Computed values

Task: estimate the DFT-r2SCAN result for Rb₄CdAsP [R3m, #160].
Answer: conduction-band effective mass 0.27 mₑ

Task: estimate the DFT-PBE result for In2GaAl3N6 [P31m].
Answer: conduction-band effective mass 0.17 mₑ